Relaxed structures from a DFT study of these cases:
- a (100) superlattice of anatase TiO2 and SnO2; 2 and 1 cation planes in turn, stress-free
- rutile SnO2; stress-free

They can include metastable forms, forms that only their symmetry keeps from distorting, and reference structures, such as a clean host or a free molecule. Many lattices were held, and may come from another functional. Learned potentials proposed many of the starting structures, and made any amorphous part.

A crystal, started in the anatase structure (SnTi2O6), relaxed in PBEsol with the lattice free:
{"group": "Imma", "cell": {"a": 3.876, "b": 11.429, "c": 9.884}, "sites": [["O", "4e", 0, 0.25, 0.1692], ["O", "4e", 0, 0.25, 0.5892], ["O", "8h", 0, 0.0773, 0.424], ["O", "8h", 0, 0.0814, 0.8283], ["Sn", "4e", 0, 0.25, 0.3802], ["Ti", "8h", 0, 0.0806, 0.632]]}

A crystal, started in the anatase structure (SnTi2O6), relaxed in r2SCAN+rVV10 with the lattice free:
{"group": "Imma", "cell": {"a": 3.873, "b": 11.44, "c": 9.828}, "sites": [["O", "4e", 0, 0.25, 0.4106], ["O", "4e", 0, 0.25, 0.8319], ["O", "8h", 0, 0.0778, 0.5773], ["O", "8h", 0, 0.0815, 0.1709], ["Sn", "4e", 0, 0.25, 0.6201], ["Ti", "8h", 0, 0.0807, 0.3686]]}

A crystal, started in the anatase structure (SnTi2O6), relaxed in LDA with the lattice free:
{"group": "Imma", "cell": {"a": 3.842, "b": 11.342, "c": 9.807}, "sites": [["O", "4e", 0, 0.25, 0.1691], ["O", "4e", 0, 0.25, 0.5899], ["O", "8h", 0, 0.0774, 0.4243], ["O", "8h", 0, 0.0813, 0.8288], ["Sn", "4e", 0, 0.25, 0.3805], ["Ti", "8h", 0, 0.0807, 0.6319]]}
